{"formula": "HCOOH(ads) → COOH(ads) + H(ads) on Ru(0001) at a PhEt precoverage of 1.3 nm⁻²", "case": "1.59 nm² cell, PhEt: ethylbenzene", "xc": "RPBE//rev-vdW-DF2", "remark": "the clean surface's cell may differ in width", "ΔETS relative to the clean surface (gas-phase reference for both) [eV]": 0.47}
{"formula": "low-density a-InGaZnO4 (ρ = 5.24 g/cm³)", "case": "O atom (bonded to 2 In and 2 Zn; 3.58 Å from the defect) at interstitial H (charge +1; as a hydroxyl; nearest metals Ga at 2.5 Å, Zn at 2.5 Å, Zn at 2.9 Å, In at 3.1 Å and In at 3.4 Å)", "xc": "LAK on r2SCAN geometries", "remark": "such values missed their lab check; a learned potential made the glass", "¹⁷O quadrupolar coupling constant C_Q [MHz]": 1.76}
{"formula": "gaseous MoHCl4⁺", "case": "triplet, rearranged, cation of: tetrachlorohydridomolybdenum", "xc": "ωB97X-D3(BJ)", "Mo Hirshfeld charge [e]": 0.70, "H Hirshfeld charge [e]": 0.20, "minimum Hirshfeld atomic charge q(Cl) [e]": -0.05, "most positive chlorine Hirshfeld atomic charge [e]": 0.19, "Hirshfeld spin density on Mo": 1.55, "Hirshfeld spin density on H": 0.01}
{"formula": "Cl on O's site in amorphous In-Ga-Zn oxide (In:Ga:Zn = 1:1:2)", "case": "at an O site originally bonded to Zn at 1.98 Å, In at 2.11 Å, Zn at 2.13 Å, In at 2.21 Å, Fermi level at the conduction band minimum, against ½Cl2 and ½O2", "xc": "HISS", "remark": "a learned potential made the glass; not checked against measurements; one site in one model", "E_f (q = +1) [eV]": 2.25, "E_f (q = -1) [eV]": 4.88}
{"formula": "amorphous oxide of In and Ga in the atomic ratio 3:1", "case": "O atom (neighbours Ga at 1.82 Å (which has 5 O), In at 2.06 Å (7 O), In at 2.10 Å (6 O)), quenched structure 2, no defects, broadening of 1 eV, energy axis shifted so the ZnO peak matches experiment", "xc": "LAK with a full core hole on r2SCAN geometries", "remark": "not checked against measurements; a learned potential made the glass", "σ_peak (O K-edge absorption, 1st of 2 peaks) [Mb]": 0.67, "O K-edge absorption cross section at the 2nd of 2 peaks [Mb]": 0.83}
{"formula": "polar o-ZrO2 with 12.5% of the cations replaced by Y and 3.12% of the O sites left vacant as compensation", "case": "zero pressure, one Zr28Y4O62 SQS", "xc": "HSE06", "remark": "not checked against measurements; a more distorted form of the stress-free polar phase is lower", "theoretical electronic band gap (counting any defect levels) [eV]": 5.06}
{"formula": "gaseous SiH2Cl2", "case": "name: dichlorosilane (DCS)", "xc": "ωB97M-V//ωB97X-D3(BJ)", "first vertical ionization energy [eV]": 11.60, "adiabatic ionization energy [eV]": 11.23, "electron affinity E(optimized neutral) − E(optimized anion) [eV]": 0.25}
{"formula": "(0001) face of beta-Si3N4 carrying 6.0 NH2 sites and 6.0 NH sites per nm²", "case": "band of the rock of CH3 bonded to N (the 2nd highest in wavenumber of 3 such; 2 modes per cell) at the reacting site after the step N-H* + SiMe2(NMe2)2 → N-SiMe(NMe2)2* + CH4, cell area 1.5 nm²", "xc": "r2SCAN+rVV10", "remark": "such values missed their lab check in r2SCAN+rVV10; the product may have lower forms", "intensity-weighted band center in the harmonic approximation [1/cm]": 1163, "harmonic freq. (deuterated, H → D) [1/cm]": 932}
{"formula": "dissociation of GaCl2(OH) into GaCl(OH) and Cl in the gas phase", "xc": "CCSD(T)//ωB97X-D3(BJ)", "remark": "not checked against measurements", "BDE at 0 K [eV]": 4.24}
{"formula": "non-crystalline SiO2 carrying 4.1 OH per nm² of surface", "case": "C atom (in a molecule with no bond to the surface; bonded to 3 H and C; one of 4 alike) of intact adsorbed SiH3(NiPr2), θ = 0.69 nm⁻²", "xc": "HSE06 ΔSCF on r2SCAN+rVV10 geometries", "remark": "not checked against measurements; one small patch, and a learned potential made the glass; the surface is metastable, as it has a lower form; at best metastable, as a reacted form is lower", "C 1s binding energy minus that of C bonded to 3 H and C in gaseous SiH3(NiPr2) [eV]": 0.18}
{"formula": "a-InGaZnO (In:Ga:Zn = 2:1:1) with one O atom replaced by N", "case": "O site, original bond lengths 1.87 Å (Ga), 2.10 Å (In), 2.25 Å (In)", "xc": "HSE06", "remark": "a learned potential made the glass; not checked against measurements, and a related check on crystals missed; one site in one model", "ΔE for filling V_O with ½N2 (q = 0 → -1, EF = E_CBM, negative if favorable) [eV]": 0.35, "ΔE for filling V_O with ½N2 (q = +2 → -1, EF = E_CBM, negative if favorable) [eV]": 0.62}
{"formula": "homoepitaxial Ir adatom on Ir(111) under 1.5% biaxial compressive strain", "xc": "r2SCAN+rVV10", "nearest-neighbor Ir distance at the lowest-energy site [Å]": 2.47, "vertical distance above the outermost atom of the clean surface, at the minimum-energy site [Å]": 1.98, "q_Bader at the most stable adsorption site [e]": -0.05, "size of the adatom's Hirshfeld spin moment at its lowest-energy binding site [μ_B]": 0.77, "E_hcp − E_fcc [eV]": 0.017}
{"formula": "the fourth transition state in the aqueous cleavage of the B-N bond of B(OH)2-NHBH2 (a cluster model of boron nitride) by H3PO4", "case": "3 further explicit waters, etchant at 1 mol/L, associative path; at this point: B-N breaks and H transfer", "xc": "ωB97M-V/SMD//B3LYP-D4", "B-N Wiberg bond order (bond to the leaving group)": 0.33, "central B atomic charge (IAO) [e]": 0.89, "leaving N atom charge (IAO) [e]": -0.76}
{"formula": "rutile-based superlattice of TiO2 and SiO2 layered parallel to the (001) plane", "case": "(m, n) = (2, 2) cation layers, stress σ = 0, SG P-421m, ideal rutile basis, a ≤ b", "xc": "r2SCAN+rVV10", "remark": "not checked against measurements; functionals disagree on whether it's polar; undoped rutile TiO2 comes out much too soft", "point-charge polarization with formal ionic charges [μC/cm2]": 0.0}
{"formula": "the gas-phase dissociative electron attachment e⁻ + ZnEt2(OMe2) → ZnEt(OMe2)⁻ (as loosely held pieces) + C2H5", "xc": "PBE0-D3(BJ)//ωB97X-D3(BJ)", "remark": "not checked against measurements", "thermochemical threshold at 0 K [eV]": 2.01}
{"formula": "YAl3N4", "sg": "Cm", "case": "silicon replacing nitrogen (Si(N)), chemically ordered alloy, 2a site, 4 Al neighbors, mean bond length 2.02 Å", "xc": "HSE06", "remark": "this charge state isn't settled", "nearest-neighbour distance dNN of Si (neighbour: Al), charge 0 [Å]": 2.43, "off-centre displacement of the Si atom at charge 0 [Å]": 0.24, "nearest-neighbour distance dNN of Si (neighbour: Al), charge -1 [Å]": 2.38, "off-centre displacement of the Si atom at charge -1 [Å]": 0.17}
{"formula": "zinc-blende GaAs", "sg": "F-43m", "case": "gallium vacancy defect (Vac(Ga)), charge 0, spin 3/2, about C3v symmetry, nucleus: Ga with 4 As at 2.45 to 2.46 Å, 6.19 Å from the atom with the most spin, mean of 3 alike", "xc": "PBEsol on HSE06 geometries", "remark": "not a gapped ground state in this method; rough, as it's sensitive to the k-mesh; the isotropic part lacks core polarization", "A_iso(⁶⁹Ga) [MHz]": 6.70, "axial hyperfine coupling constant b of ⁶⁹Ga (with A∥ = a + 2b) [MHz]": 1.05}
{"formula": "[Ti(OH)3(H2O)3] dissolved in water", "case": "octahedral, S = 1/2", "xc": "ωB97M-V/SMD//B3LYP-D4 with no outer waters", "partial charge on Ti from IAO population analysis [e]": 1.34, "mean net charge per inner-sphere water molecule in the intrinsic atomic orbital basis [e]": 0.13, "mean partial charge per coordinated hydroxide in the intrinsic atomic orbital basis [e]": -0.58, "highest IAO charge on any H atom [e]": 0.434, "Ti spin population": 0.99}
{"formula": "dissociation of adsorbed SiH2Br into adsorbed SiHBr and H on Mo(110)", "xc": "optB88-vdW//rev-vdW-DF2", "remark": "the same calculation in rev-vdW-DF2 missed its lab check", "forward barrier Ea,fwd, referenced to the adsorbed reactant [eV]": 0.13}
{"formula": "diamond cubic Si", "sg": "Fd-3m", "case": "vacancy of Si next to a vacancy of Si, in its lowest form at each charge", "xc": "HSE06", "remark": "the spin is unsure", "relaxation volume of the defect with charge -1, electron chemical potential at the VBM [Å3]": -27.1, "V_rel (q = -1, EF = CBM) [Å3]": -24.3, "lowest (most negative or least positive) strain derivative of the formation energy among defect orientations, (001) biaxial tension, charge state -1, Fermi level at the valence band maximum [meV/%]": 159, "(dE_f/dε_∥)_max over orientations, (001) biaxial strain, tension positive, q = -1, EF = E_VBM [meV/%]": 308, "minimum ∂E_form/∂ε over orientations, uniaxial tension along [110] with lateral relaxation, charge state -1, Fermi level at Ev [meV/%]": 39, "strain coefficient of the formation energy (tension positive) for uniaxial loading along [110] with free lateral relaxation, most positive over orientations, charge -1, Fermi level at EV [meV/%]": 249}
{"formula": "W_Mo–H_ad defect pair in a free-standing trigonal-prismatic (2H) MoSe2 monolayer", "xc": "HSE06", "remark": "the same atoms are lower as another defect; such sites, shapes and spins missed their lab check", "total magnetic moment (spin only) in charge state 0 [μ_B]": 1, "d_min(W–Se) in charge state 0 [Å]": 2.52, "QB(W) at q = 0 [e]": 1.20, "d_min(H–Se) in charge state 0 [Å]": 1.52, "h_H above the outer atomic plane (q = 0) [Å]": 1.15, "QB(H) at q = 0 [e]": -0.07}
{"formula": "ordered In0.75Al0.25As", "sg": "P-43m", "case": "germanium replacing aluminum (Ge(Al)), chemically ordered alloy", "xc": "HSE06 + a hydrogenic model with r2SCAN's band mass", "remark": "spin-orbit coupling matters here, and is left out; this method missed its lab check", "donor level (0/+) above Ev [eV]": 1.04, "donor level (0/+) below Ec [eV]": 0.00}
{"formula": "dissociation of adsorbed CH3N(CH2)CH3 into adsorbed CH3N(CH)CH3 and H on W(110)", "xc": "rev-vdW-DF2", "remark": "not checked against measurements", "reaction energy at infinite separation of the adsorbed species [eV]": -0.50}
{"formula": "the gas-phase dissociative ionization e⁻ + MeCpH → MeCp + H⁺ + 2 e⁻", "case": "parent molecule: 1-methylcyclopentadiene", "xc": "CCSD(T)//ωB97X-D3(BJ)", "thermochemical threshold at 0 K [eV]": 17.05}
{"formula": "WC-type MoP", "xc": "rev-vdW-DF2", "remark": "not checked against measurements", "formation enthalpy at 298 K including harmonic vibrational contributions, with solid Mo and black phosphorus as reference states [eV/atom]": -0.678}
{"formula": "amorphous MoO3 slab with a surface OH density of 4.1 per nm², modeling the native oxide on molybdenum", "case": "reaction O-H* + HfCl4 → O-HfCl3* + HCl at a full inhibitor layer of butanethiol (bound by BuSH + OH* → C4H9S* + H2O; 4.1 per nm²), less one molecule per cell,, 1.46 nm² supercell", "xc": "rev-vdW-DF2//r2SCAN+rVV10", "remark": "not checked against measurements; one patch of a glass that a learned potential made; the separated products may be too high", "reaction energy between isolated reactants and isolated products [eV]": -0.05}
{"formula": "amorphous oxide of In and Ga in the atomic ratio 1:1", "case": "O atom (bonded to 2 In and 1 Ga at 1.82 to 2.27 Å), undefected host, quenched structure no. 3", "xc": "r2SCAN", "remark": "such values missed their lab check; a learned potential made the glass", "¹⁷O quadrupolar coupling constant C_Q [MHz]": 5.94, "EFG asymmetry parameter η": 0.29}
{"formula": "the gas-phase dissociative electron attachment e⁻ + InH2(OMe) → InH2 + OCH3⁻", "xc": "B2GP-PLYP-D3(BJ)//ωB97X-D3(BJ)", "remark": "not checked against measurements", "thermochemical threshold at 0 K [eV]": 1.88}
{"formula": "isolated neutral Mo–Ag atom pair", "case": "most stable electronic state found", "xc": "scalar-relativistic r2SCAN", "energy gap between the two lowest electronic configurations found at 0.8 Å [eV]": 0.01, "energy gap between the two lowest electronic configurations found at 0.9 Å [eV]": 0.38, "energy gap between the two lowest electronic configurations found at 1 Å [eV]": 0.20, "energy gap between the two lowest electronic configurations found at 1.1 Å [eV]": 0.31, "energy gap between the two lowest electronic configurations found at 1.2 Å [eV]": 0.03, "energy gap between the two lowest electronic configurations found at 1.3 Å [eV]": 0.01}
{"formula": "LaPdHg", "sg": "P-62m", "case": "relaxed using the r2SCAN functional", "xc": "r2SCAN with spin–orbit coupling", "average Fermi velocity [×10⁵ m/s]": 3.94}
{"formula": "(111) facet of MgO, hydroxylated to 13.1 bridging OH per nm²", "case": "surface O atom (bonded to 3 Mg, and to Hf of the adsorbate; 0.1 Å above the adsorbate-free surface's top heavy atom) beside the adsorbed product of the step O-H* + Hf(NMe2)4 → O-Hf(NMe2)3* + HNMe2, θ = 1.09 nm⁻²", "xc": "HSE06 ΔSCF on r2SCAN+rVV10 geometries", "remark": "its lab check passed, but had no case like this; the product may have lower forms", "EB(O 1s) (adsorbate-free surface E_vac = 0, calibrated to one experimental line) [eV]": 531.81, "ΔBE(O 1s) vs. the substrate peak [eV]": -0.28}
{"formula": "bare copper(111)", "case": "reaction HfCp(NMe2)3 → C11H22HfN3* + H* (by C-H scission; HfCp(NMe2)3 = (cyclopentadienyl)tris(dimethylamido)hafnium) at a full inhibitor layer of pyridine (bound by pyridine → C5H4N* + ½ H2; 4.7 per nm²), 1.48 nm² supercell", "xc": "optB88-vdW//r2SCAN+rVV10", "remark": "not checked against measurements; a product has no bond to the surface, and might desorb; the inhibitors move aside, over an unknown barrier", "adsorbed-product state energy with respect to the isolated reactants [eV]": 0.73}